| Compound | Symmetry | Case | Functional | Remark | ΔE_sub [eV] |
|---|---|---|---|---|---|
| orthorhombic HgO | - | germanium on the mercury site, 1 in 16 | LDA | doubtful: it includes the strain energy of another functional's geometry | -2.22 |
| LaAuS2 | Pbcm | Zr substituting for La, 1 in 8 | SOGGA | - | 2.49 |
| α-PbO2-type GeO₂ | - | sodium on the germanium site, 1 in 16 | r2SCAN+D3(BJ)-ATM | - | 7.41 |
| ZrRuAl | P31m | Cd substituting for Al, 1 in 9 | PBEsol | - | 1.33 |